DFT results

1. bare W(110) surface, reaction [C2H3O2]* + Mo(C6H6)2 → [C2H3O2]Mo(C6H6)* + C6H6 at a full inhibitor layer of acetic acid (bound by AcOH → C2H3O2* + ½ H2; 7.4 per nm²), less one molecule per cell,, simulation cell cross-section 1.48 nm²: rev-vdW-DF2//r2SCAN+rVV10 (remark: not checked against measurements; a structure isn't fully relaxed) overall reaction energy, separated reactants to separated products 2.20 eV
2. reaction Ru(acac)(CO)* → Ru(acac)* + CO* on Al-terminated RuAl(100), acac: acetylacetonate: r2SCAN+rVV10//rev-vdW-DF2 (remark: this method puts whole depositions too far uphill) ΔE_r (each adsorbed species calculated separately) 1.76 eV